Computed values

Task: estimate the PBEsol result for the Ca-Pd-In-Sn compound CaPd₄In₂Sn (space group R3̄m).
Answer: D(E) averaged from about 0.2 eV below to about 0.2 eV above E_F 0.338 states/eV per atom

Task: estimate the PBEsol+DMFT result for the Fe-Ru-In-Ga compound Fe₂Ru₄InGa (space group P4/mmm).
Answer: maximum PM-phase persistent d-shell moment 2.696 μ_B and largest instantaneous d-shell magnetic moment 2.896 μ_B

Task: estimate the rVV10 result for C6H8O5 (space group P2/c) (at 4 GPa).
Answer: calculated minimum direct band gap 3.054 eV

Task: estimate the OFR2 result for 15R-silicon carbide (space group R3m) (+1.6% [11̄00] uniaxial strain, lateral dimensions fixed).
Answer: hole effective mass (harmonic mean over directions) 0.569 m0
In the lab, unstrained SiC (phase not stated) shows a hole mass of 1 m_e (mean value).